With r²SCAN, we obtain for ZnGa8 [I4/mmm] an interband ε2 (0.5 eV) of 128, an interband ε2 (0.75 eV) of 49, an interband ε2 (1 eV) of 24, an interband ε2 (1.25 eV) of 16, an interband ε2 (1.5 eV) of 13 and an interband ε2 (2 eV) of 13.
With r2SCAN+U, we obtain for CaFeSi4O10 [#130] a distance to the next valence band of its spin of 0.00 eV and a distance to the valence top of the other spin of 0.31 eV.
With r2SCAN shifted to the HSE06 gap, we obtain for Cu2(CH4N2S)(CN)2 [#4] a refractive index at 589 nm (nearly perpendicular to the bc plane) of 1.80, a refractive index at 589 nm (along b) of 2.07 and a refractive index at 589 nm (at 3° from c) of 2.11.
Calculations on Mn3C [#63] with r²SCAN yield a net moment of 0.57 μB per atom.
Calculations on CuScSnTe2Se [#63] with r2SCAN shifted to the HSE06 gap yield a calculated onset above band gap of 0.44 eV, an onset of direct absorption at 10 per μm of 1.83 eV, a direct absorption at 589 nm of 34 per μm and an efficiency of an ideal solar cell 0.5 μm thick by direct absorption of 20.3 %.
Calculations on RhIrAl2 [P4/mmm] with r²SCAN yield an absorption of a small sphere in water (400 to 700 nm) of 16 μm²/μm³ and an absorption of a small sphere in water (700 to 1350 nm) of 6.8 μm²/μm³.
Calculations on RbLuP2O7 [#14] with r²SCAN yield a nearest neighbours (P–O) of 1.50 Å, a nearest neighbours (Lu–O) of 2.15 Å and a nearest neighbours (Rb–O) of 2.94 Å.
With r2SCAN+rVV10, we obtain for Y4In3Te8 [#12] an electrons per atom (filled shells, Te 5p) of 4.5 and a band centre from the Fermi level (filled shells, Te 5p) of -3.16 eV.
With r2SCAN+U, we obtain for CoMnPtO6 [#163] a mean Bader charge (Co) of 1.56 e, a mean Bader charge (Mn) of 2.03 e, a mean Bader charge (Pt) of 1.83 e and a mean Bader charge (O) of -0.91 e.
Calculations on Cs2RbAgBr5 [#36] with r2SCAN+rVV10 yield a calculated band gap of 0.00 eV.
Calculations on C12H12O3S [#2] with HSE06 yield a calculated least direct gap of 4.13 eV and a calculated band gap with spin-orbit coupling of 4.09 eV.
With r²SCAN, we obtain for LaYSc2Co [#123] an energy of formation of -0.01 eV per atom.
With r²SCAN, we obtain for the 193Ir Mössbauer resonance in ScZrIrAg [#216] an isomer shift against Ir metal (Ir) of 1.89 mm/s and a quadrupole splitting (Ir) of 0.00 mm/s.
Calculations on ScNiZnAl [#216] with r²SCAN yield an electrons per atom (filled shells, Al 3p) of 3.0 and a band centre from the Fermi level (filled shells, Al 3p) of -3.12 eV.
Calculations on Sr2Pt6SiP [R-3m] with r²SCAN yield a shear modulus of 37.9 GPa, a Young's modulus of 104 GPa, a Poisson ratio of 0.37, a density of 11.8 g/cm³, a hydrostatic bulk modulus of 137 GPa and a universal anisotropy index of 0.54.
Calculations on Hf5Zr2N2 [#12] with r²SCAN yield a unscreened plasma energy of free electrons of 2.56 eV, a least unscreened plasma energy over polarisations of 2.23 eV, a plasmonic quality −ε1/ε2 at 633 nm of 0.07, a sunlight absorbed by an opaque piece of 43 %, a daylight through a 10 nm film of 26 % and a mean interband ε2 from 800 to 2500 nm of 36.
With r²SCAN, we obtain for Cd3Al2Si3O12 [Ia-3d] a shear modulus of 92.7 GPa, a Young's modulus of 238 GPa, a Poisson ratio of 0.28, a density of 5.36 g/cm³, a hydrostatic bulk modulus of 181 GPa and a universal anisotropy index of 0.02.
With r2SCAN+rVV10, we obtain for GaZr4S8 [#166] a nearest neighbours (Zr–S) of 2.56 Å and a nearest neighbours (Ga–S) of 2.72 Å.
With r2SCAN+U+rVV10, we obtain for K2CoI5 [#107] a site moments (Co) of 2.41 μB.
With r²SCAN, we obtain for LiAgHfCl6 [#163] a nearest neighbours (Hf–Cl) of 2.46 Å, a nearest neighbours (Li–Cl) of 2.55 Å and a nearest neighbours (Ag–Cl) of 2.76 Å.
With r²SCAN, we obtain for Sr6NiPt [#163] an electrons per atom (filled shells, Ni 3d) of 9.2, a band centre from the Fermi level (filled shells, Ni 3d) of -1.28 eV, an electrons per atom (filled shells, Pt 5d) of 9.6 and a band centre from the Fermi level (filled shells, Pt 5d) of -2.98 eV.
Calculations on Li2ZnSnO4 [#7] with r²SCAN yield a distance to the next valence band of 0.00 eV.
Calculations on LaAu11Sn [#12] with r²SCAN yield a reflectance (450 nm) of 51 %, a reflectance (550 nm) of 63 %, a reflectance (633 nm) of 69 % and a reflectance (650 nm) of 70 %.
With r²SCAN, we obtain for Sr3Mg2Zn9 [Immm] a reflectance (450 nm) of 66 %, a reflectance (550 nm) of 68 %, a reflectance (633 nm) of 68 % and a reflectance (650 nm) of 68 %.